Computed values

1. Si5C3, sheet: PBEsol nearest-neighbor distance averaged over all atoms 1.855 Å, geometric thickness (center to center of the outermost atoms) 0.000 Å, a-axis lattice constant 6.572 Å, mean interatomic distance between carbon and its 3 nearest neighbouring atoms 1.833 Å, mean interatomic distance between silicon and its 3 nearest neighbouring atoms 1.945 Å
2. WMoTe4 in P-6m2, neutral W interstitial, 24-atom cell, from the pure elements: rev-vdW-DF2 formation energy 3.18 eV
3. LiI in P63mc, (10-10) surface, 7.9 Å film: PBE nearest-neighbor distance averaged over all atoms 2.691 Å, film thickness t from the outermost nuclear positions 5.594 Å, minimum nearest-neighbour distance 2.650 Å
4. Pd5AlI2 in I4/mmm, No. 139, 2D slab, 2 ML: r2SCAN workfunction 4.62 eV
5. Zr4InGa in P-6m2, No. 187: LDA electronic DOS in a window of about ±0.4 eV centered on the Fermi energy 0.904 states/eV per atom
6. In, (110) slab, ~10 Å thick, outermost In replaced by Ag: PBE electronic DOS in a window of about ±0.2 eV centered on the Fermi energy 0.329 states/eV per atom
7. HfNb2CN2 in Imm2: PET-OMat-S (machine-learned potential) Voigt–Reuss–Hill shear modulus 135.4 GPa, E_Hill 348.1 GPa
8. Sb4SeTe5 in Cm, No. 8, (010) facet, film 8.5 angstroms in thickness: PBE+D3(BJ) E_vac − E_CBM 3.85 eV